Simulation summary

| Formula | Symmetry | System | Functional | Remark | Result |
|---|---|---|---|---|---|
| Al3Ni2 | P-3m1 | calcium impurity atoms dissolved, rich limits set by the pure elements or spontaneous vacancies, ignoring other compounds | optB86b-vdW on r²SCAN geometries | the same calculation in r2SCAN missed its lab check; this route is in doubt | Ni-rich equilibrium activation enthalpy of diffusion via V_Ni, with its most stable site as the zero of energy 6.00 eV; equilibrium E_a for Al-vacancy-assisted diffusion from the ground-state site, Ni-rich 2.39 eV; equilibrium E_a for Ni-vacancy-assisted diffusion from the ground-state site, Al-rich 1.88 eV; Al-rich equilibrium activation enthalpy of diffusion via V_Al, with its most stable site as the zero of energy 3.42 eV |
| dinickel silicide | Pnma | zinc impurity atoms dissolved, rich limits set by the pure elements or spontaneous vacancies, ignoring other compounds | DFT-r2SCAN | this method missed its lab check | Ni-rich equilibrium activation enthalpy of diffusion via V_Ni, with its most stable site as the zero of energy 4.18 eV; equilibrium E_a for Ni-vacancy-assisted diffusion from the ground-state site, Si-rich 1.42 eV |